According to r2SCAN+rVV10, polar orthorhombic (Pca21) ZrO₂ with Ba on 3.12% of the cation sites and compensating vacancies on 1.56% of the O sites ((111) film at -3% biaxial strain, one quasi-random Zr31BaO63 cell) has an average effective coordination number of Ba of 6.8, an average length of bonds to Ba of 2.576 Å, an average effective coordination number of Zr of 6.6, an average length of bonds to Zr of 2.123 Å, an average effective coordination number of O of 3.3 and an average length of bonds to O of 2.123 Å.
According to r2SCAN+rVV10, tetragonal (P42/nmc) HfO2 with Ba on 3.12% of the cation sites and compensating vacancies on 1.56% of the O sites (clamped to the polar phase's (001) plane at -1% biaxial strain, in its own lowest orientation, one quasi-random Hf31BaO63 cell) (remark: the tetragonal cell is distorted, and is tetragonal only on average) has an average effective coordination number of Ba of 8.4, an average length of bonds to Ba of 2.619 Å, an average effective coordination number of Hf of 6.7, an average length of bonds to Hf of 2.131 Å, an average effective coordination number of O of 3.3 and an average length of bonds to O of 2.136 Å.